Simulation summary

With HSE06, we obtain for TiHfV2N4 [P3m1, trigonal] a density of states within about 0.2 eV of the Fermi level of 0.325 states/eV per atom.